tetragonal CsRbH2I4 (I422) | LDA | lowest Γ-point phonon frequency excluding acoustic modes (imaginary reported as negative) 17.36 1/cm